When the (10-10) surface of CoNi2Al3 [P-3m1] (10.5 Å film) is calculated with r²SCAN+rVV10 (remark: doubtful: it includes the strain energy of another functional's geometry), the surface energy per unit area is 2.48 J m-2.